Computed values

PET-OMat-S (machine-learned potential) predicts that Ge-site Sb in Cu2GeSe3 (Cm) (1 in every 5 substituted) has a substitution energy E_sub of 0.56 eV.
PBEsol gives a (100)-oriented AlIn2Sc2N5 surface (C2/m) (9.1 Å thick film) a work function φ of 5.06 eV.
PET-OMat-S (machine-learned potential) gives Bi-site Au in BiMg (P-6m2) ((0001)-oriented, in-plane biaxial strain of +1%, 1 of 18 sites doped) a substitution energy E_sub of -0.98 eV.
PET-MAD-S 1.6+D3(BJ) (machine-learned potential) predicts that BiSbAs2SeTe5 (Cm) has an atomic volume of 30.6 Å³ per atom.